formula	space group	system	theory	remark	result
chalcopyrite silver gallium sulfide	-	biaxially strained by +1.6% in the (110) plane, cell otherwise fixed	DFT-HSE06	-	mean electron effective mass 0.19 electron masses
MgNi₆Ga	P4/mmm	-	MACE-MPA-0 (machine-learned potential)	-	volume 11.9 Å³ per atom
PbSn₂ZnSe₄	P4mm	-	DFT (LDA)	doubtful: it includes the strain energy of another functional's geometry	formation energy -0.40 eV per atom
Sc3CoIn	P63/mmc	-	MS2	-	density of states within about 0.2 eV of the Fermi level 0.908 states/eV per atom
ordered Mg₀.₂₅Hg₀.₅Zn₀.₂₅Te	P4̄m2	cell parameters taken from CdHg₂ZnTe₄	HSE12	-	computed smallest direct gap 1.390 eV
ordered Mg₁.₅Zn₀.₅Cu	Cmmm	-	DFT (LDA)	-	density of states within about 0.2 eV of the Fermi level 0.311 states/eV per atom
TiMoRuIr5	Pmm2	-	DFT-r2SCAN	-	formation energy -0.53 eV per atom
InGa₆P₄Sb₃	Cm	+0.5% [010] uniaxial strain	DFT-r2SCAN	-	lattice constant a 13.65 Å; lattice constant b 4.111 Å; lattice constant c 12.23 Å; density 4.970 g/cm³; mean distance to the nearest neighbour 2.437 Å; shortest distance from P to its first shell of neighbours 2.351 Å
Fe₄PtPd₃	P4/mmm	-	DFT-PBEsol	-	volume 13.3 Å³ per atom
Hg2SSe	R3m	R3m order with 50% unlike pairs	SOGGA	doubtful: it includes the strain energy of another functional's geometry	energy relative to the R3m order with 25% unlike pairs 0.113 meV/atom
Rh₂Sn₃Pb	Fmm2	-	optB86b-vdW	-	formation energy -0.34 eV per atom
Ba₃Ga₂Ge₂	Immm	-	DFT-r2SCAN	-	volume 31.2 Å³ per atom
krypton	Fm3̄m	+2% (111) biaxial strain	MACE-MPA-0+D3(BJ) (machine-learned potential)	-	volume 49.6 Å³ per atom
PdIn₆	P4/mmm	-	DFT-HSE06	-	volume 24.8 Å³ per atom
BaCaMnO₄	I4mm	+1.5% strain along the [001] axis, no transverse cell relaxation	r2SCAN+rVV10	-	largest spin moment on one atom 2.551 μB
Ag₁₂Bi₃Sn	P4/mmm	-	DFT-r2SCAN	-	computed band gap 0.00 eV